First-principles data

At the r2SCAN+rVV10 level, Rb₃PO₂S₂ [Pnma] shows a density of 3.23 g/cm³, an energy above competing phases of 28 meV/atom and a cohesive energy of 4.04 eV/atom. At the r2SCAN level, CaTi2N3 [P-3m1] shows a density of 4.57 g/cm³, an energy above competing phases of 21 meV/atom, a cohesive energy of 6.02 eV/atom and a states at Fermi level of 0.20 per eV per atom.